crystal	space group	system	method	calculated bandgap energy [eV]
NaRbSe	P4/nmm, No. 129	-	DFT-r2SCAN	2.60
CoScSi2Ti	C2/m, No. 12	(010) surface plane, film thickness 7.7 Å	HSE03	0.00
InGa2Sb3	Cmc21	(110) surface, 8.6 Å film	DFT-HSE06	1.49
AgGa2La8	C2/m, No. 12	(010) surface plane, film thickness 7.7 Å	DFT-PBEsol	0.00